First-principles data

compound	space group	method	result
Sr6Ni3O10	Immm	r2SCAN	formation energy per atom -2.4 eV/atom
PrH3(7 1 0) slab	C2/m	r2SCAN	surface energy σ 0.7 J/m^2
TiGeSb2S6	P6322	optB86b-vdW	formation energy per atom -0.5 eV/atom
YSn2TaN4	C2/m	r2SCAN+rVV10	mean atomic volume 17 A^3/atom
Na2NiO2	I4/mmm	r2SCAN+U	rigidity modulus 29 GPa; Young's modulus E 73 GPa
Ca9La2O9	I4/mmm	r2SCAN	density 4.06 g/cm3; energy above the convex hull of competing phases 57 meV per atom; cohesive energy (E_coh) 5.45 eV/atom; N(EF) 0.17 per eV per atom
Cd4As2IBr	I-42m	r2SCAN+rVV10	density 5.28 g/cm3; energy above the convex hull of competing phases 45 meV per atom; cohesive energy (E_coh) 2.18 eV/atom
CdFe2Mo2O10	P21/c	r2SCAN+U	formation energy per atom -1.8 eV/atom
SrCaFe2As3P	Pm	PBEsol	rigidity modulus 49 GPa; Young's modulus E 122 GPa
AuWSe3	P2	r2SCAN+rVV10	density 8.27 g/cm3; energy above the convex hull of competing phases 44 meV per atom; cohesive energy (E_coh) 4.42 eV/atom
Pd6GaSb2	P-62m	r2SCAN	mean atomic volume 16 A^3/atom
LiBC7	Pnma	r2SCAN	density 2.03 g/cm3; cohesive energy (E_coh) 6.86 eV/atom